{"formula": "MgCd2PAs", "sg": "P3m1", "case": "(11-20) face, 6.3 Å film", "xc": "GGA-PBEsol", "mean nearest-neighbour (NN) spacing [Å]": 2.613, "height difference between the highest and lowest nuclei in the film [Å]": 4.910, "shortest interatomic distance d_min [Å]": 2.533}
{"formula": "SnSi3C4", "sg": "P-43m", "xc": "PET-OMat-S (machine-learned potential)", "isotropic aggregate V_P [km s⁻¹]": 9.260, "polycrystalline transverse sound velocity [km s⁻¹]": 5.817, "elastic Debye temperature θ_D [K]": 837.7}
{"formula": "rhombohedral antimony(III) iodide", "sg": "R-3", "case": "germanium atom occupying an antimony lattice site, under -0.5% of biaxial strain in the (0001) plane, 1 in 8", "xc": "PBE+D3(BJ)", "theoretical maximum bandgap in the neighbourhood of the Fermi energy [eV]": 1.913, "theoretical energy gap between occupied and unoccupied states [eV]": 0.066, "expt.": "undoped SbI3 (R-3): band gap = 2.3 eV"}
{"formula": "GeSi2N4", "sg": "P21/m", "xc": "PBE+D3(BJ)", "theoretical bandgap energy [eV]": 3.58}
{"formula": "CsKMg2F6", "sg": "Fm-3m", "xc": "GGA-PBEsol", "formation energy from the elements [eV atom⁻¹]": -3.26}
{"formula": "wurtzite cadmium(II) oxide", "case": "(11-20) face, 7.3 Å film", "xc": "r2SCAN+rVV10", "theoretical bandgap energy [eV]": 0.96, "expt.": "bulk CdO (Fm-3m): optical gap = 2.3 eV (direct)"}
{"formula": "Sn2S3Se", "sg": "Pm", "xc": "PBE+D3(BJ)", "length of lattice vector a [Å]": 5.856, "length of lattice vector b [Å]": 3.708, "unit-cell edge length c [Å]": 6.414, "crystallographic density D_x [g/cm³]": 4.919, "mean nearest-neighbour (NN) spacing [Å]": 2.604, "lattice angle β of the conventional cell [degrees]": 90.04}
{"formula": "MnCoB2", "sg": "Pmn21", "case": "(100) surface, 6.0 Å film", "xc": "GGA-PBE", "mean density of states in a window of roughly ±0.2 eV centred on E_F [states/eV per atom]": 0.504, "spin polarisation of the electronic states near the Fermi level [%]": -52.04, "max. atomic spin moment m_s [μ_B]": 2.675}